Calculated properties

1. amorphous SiO₂ film surface with an areal OH density of 4.1/nm², Mo(CO)6 adsorbed on a full inhibitor layer of HCOOH (bound by HCOOH + OH* → CHO2* + H2O; 4.1 per nm²), less one molecule per cell,, surface cell area 1.45 nm², p = 10 Pa: transition-state theory on HSE06-D3(BJ)//r2SCAN+rVV10 (remark: not checked against measurements; one patch of a glass that a learned potential made; the slab has a lower form; with estimated vibrations) log10(equilibrium coverage) of the molecularly adsorbed species at 250 °C, as a fraction of sites and with reactions neglected -5.8
2. amorphous Si₃N₄ with surface densities of 4.3 NH₂ and 4.3 NH per nm², WCl5 adsorbed, surface cell area 1.16 nm², p = 10 Pa: transition-state theory on HSE06-D3(BJ)//r2SCAN+rVV10 (remark: not checked against measurements; includes a surface proton's move; one patch of a glass that a learned potential made; the slab has a lower form) log10(equilibrium coverage) of the molecularly adsorbed species at 250 °C, as a fraction of sites and with reactions neglected 0.0
3. amorphous Al₂O₃ film surface with an areal OH density of 7.2/nm², MoCl5 adsorbed on a full inhibitor layer of isopropanol (bound by iPrOH + OH* → C3H7O* + H2O; 3.6 per nm²), less one molecule per cell,, surface cell area 1.11 nm², p = 10 Pa: transition-state theory on optB88-vdW//r2SCAN+rVV10 (remark: not checked against measurements; one patch of a glass that a learned potential made; the slab has a lower form; with estimated vibrations) log10(equilibrium coverage) of the molecularly adsorbed species at 400 °C, as a fraction of sites and with reactions neglected -7.7
4. pristine W(110), MoCl5 adsorbed on a full inhibitor layer of benzaldehyde (bound by benzaldehyde → C7H5O* + ½ H2; 2.0 per nm²), less one molecule per cell,, surface cell area 1.48 nm², p = 10 Pa: transition-state theory on rev-vdW-DF2//r2SCAN+rVV10 (remark: not checked against measurements; with estimated vibrations) log10(equilibrium coverage) of the molecularly adsorbed species at 400 °C, as a fraction of sites and with reactions neglected 0.0
5. bare Ru(0001), (2,4-dimethylpentadienyl)(ethylcyclopentadienyl)ruthenium adsorbed on a full inhibitor layer of butanethiol (bound by BuSH → C4H9S* + ½ H2; 5.7 per nm²), 1.57 nm² cell, gas at 10 Pa: transition-state theory on r2SCAN+rVV10 (remark: not checked against measurements; with estimated vibrations) log10(equilibrium coverage) of the molecularly adsorbed species at 250 °C, as a fraction of sites and with reactions neglected -10.7